At the HSE06 level, MgZrPd in P-62m, No. 189 shows a calculated electronic band gap of 0.00 eV.